Computed values

[LDA] ReMnB8 in P2/m, no. 10, in the unit cell of MnFeB8: N(E) within ~0.2 eV of EF = 0.211 states/eV per atom, near-EF spin polarization = -25.64 %, largest single-site spin moment (m_max) = 0.441 Bohr magnetons
[SevenNet-l3i5 (machine-learned potential)] perovskite-type Mn4C in Pm-3m: E_f = 0.04 eV atom⁻¹
[PBEsol] AgBC4PN3 in R3m, no. 160, uniaxial [11-20] strain of +2.4% (remark: doubtful): electron effective mass = 3.12 m_e
[HSE06] ThSi2-type barium digermanide in I4_1/amd, no. 141: computed Eg = 0.00 eV [expt.: BaGe2 (orthorhombic, Pnma): band gap 1.0 eV]